Computed values

We ran r2SCAN+rVV10 on the reaction [C4H9S]* + Si(NCO)4 → NCO* + [C4H9S]Si(NCO)3 at a full inhibitor layer of butanethiol (bound by BuSH → C4H9S* + ½ H2; 6.1 per nm²) on clean (111) facet of Cu (1.48 nm² supercell) (remark: not checked against measurements; a surface atom is drawn up, over an unknown barrier; an inhibitor lifts off the surface, over an unknown barrier; from a constrained structure, not a true saddle) and found that its ΔETS (vs. separated reactants) is 4.03 eV and its barrier height measured from the adsorbed state is 4.44 eV.
We ran rev-vdW-DF2//r2SCAN+rVV10 on the reaction O-H* + Ru(tmm)(CO)3 → O-Ru(CO)3(tmm·H)* (Ru(tmm)(CO)3 = tricarbonyl(trimethylenemethane)ruthenium) at a full inhibitor layer of 3-hexyne (bound by hexyne + H* → C6H11*; 3.1 per nm²) on TiN(111) + 1 ML O (next-layer N sites) + 1/3 ML H (on O) (1.62 nm² supercell) (remark: not checked against measurements; a structure isn't fully relaxed; from a constrained structure, not a true saddle; other bonds change too) and found that its ΔETS (vs. separated reactants) is 3.17 eV, its barrier height measured from the adsorbed state is 3.51 eV and its change in transition-state energy due to the inhibitor (inhibited − uninhibited, most favorable site on each) is 2.24 eV.
We ran optB88-vdW//r2SCAN+rVV10 on the reaction HfCp(NMe2)3 → C11H22HfN3* + H* (by C-H scission; HfCp(NMe2)3 = (cyclopentadienyl)tris(dimethylamido)hafnium) at a full inhibitor layer of 1-octanethiol (bound by OctSH → C8H17S* + ½ H2; 6.1 per nm²) on clean (110) facet of W (1.48 nm² supercell) (remark: not checked against measurements; from a constrained structure, not a true saddle; the inhibitors move aside, over an unknown barrier) and found that its ΔETS (vs. separated reactants) is 13.72 eV, its barrier height measured from the adsorbed state is 14.42 eV and its change in transition-state energy due to the inhibitor (inhibited − uninhibited, most favorable site on each) is 16.24 eV.
When the reaction O-H* + Hf(NMe2)4 → O-Hf(NMe2)3* + HNMe2 (Hf(NMe2)4 = tetrakis(dimethylamido)hafnium) at a full inhibitor layer of benzotriazole (bound by benzotriazole + OH* → C6H4N3* + H2O; 4.2 per nm²) on amorphous HfO₂ surface with an OH density of 6.7 nm⁻² (1.19 nm² supercell) is calculated with HSE06-D3(BJ)//r2SCAN+rVV10 (remark: not checked against measurements; a higher saddle may lie on the way; a surface atom is drawn up, over an unknown barrier; an unconfirmed saddle; one patch of a glass that a learned potential made), the ΔETS (vs. separated reactants) is 2.67 eV, the barrier height measured from the adsorbed state is 3.52 eV and the change in transition-state energy due to the inhibitor (inhibited − uninhibited, most favorable site on each) is 4.73 eV.
When the reaction [C7H5O2]* + MoCl5 → Cl* + [C7H5O2]MoCl4 at a full inhibitor layer of benzoic acid (bound by PhCOOH + OH* → C7H5O2* + H2O; 3.4 per nm²) on amorphous SiO₂ surface with an OH density of 4.1 nm⁻² (1.45 nm² supercell) is calculated with optB88-vdW//r2SCAN+rVV10 (remark: not checked against measurements; one patch of a glass that a learned potential made; the slab has a lower form), the ΔETS (vs. separated reactants) is 1.23 eV, the barrier height measured from the adsorbed state is 2.11 eV, the ΔEr for forming the adsorbed products from the non-interacting reactants is -1.19 eV and the reaction energy including product desorption, relative to the separated reactants is 0.04 eV.
We ran r2SCAN+rVV10 on the reaction CCTBA → C12H9Co2O6* + H* (by C-H scission; CCTBA = dicobalt hexacarbonyl tert-butylacetylene) at a full inhibitor layer of aniline (bound by aniline → C6H6N* + ½ H2; 1.9 per nm²) on clean (0001) facet of Ru (1.57 nm² supercell) (remark: not checked against measurements; other bonds change too; the inhibitors move aside, over an unknown barrier; the top may be a constrained point on the way into the layer) and found that its ΔETS (vs. separated reactants) is -0.93 eV and its change in transition-state energy due to the inhibitor (inhibited − uninhibited, most favorable site on each) is 6.10 eV.
We ran RPBE//r2SCAN+rVV10 on the reaction C2H3O2* + H2O → AcOH + OH* at a full inhibitor layer of acetic acid (bound by AcOH → C2H3O2* + H*; 3.2 per nm²) on clean C54-TiSi₂(001) (1.57 nm² supercell) (remark: r2SCAN+rVV10 missed its lab check on layers' densities and losses; the slab has a lower form) and found that its ΔETS (vs. separated reactants) is 0.36 eV, its ΔEr for forming the adsorbed products from the non-interacting reactants is 0.18 eV, its reaction energy including product desorption, relative to the separated reactants is 0.61 eV and its desorption energy of the gaseous by-product is 0.43 eV.
We ran rev-vdW-DF2//r2SCAN+rVV10 on the reaction [C8H17O3P]H* + MoO2Cl2 → [C8H17O3P]MoO2Cl* + HCl at a full inhibitor layer of octylphosphonic acid (bound by OctPO3H2 → OctPO3H2*; 4.5 per nm²), less one molecule per cell, on amorphous Al₂O₃ surface with an OH density of 7.2 nm⁻² (1.11 nm² supercell) (remark: not checked against measurements; from a constrained structure, not a true saddle; one patch of a glass that a learned potential made; the products lie above the transition state; the reference layer relaxed to a lower form; the slab has a lower form) and found that its ΔETS (vs. separated reactants) is -0.11 eV.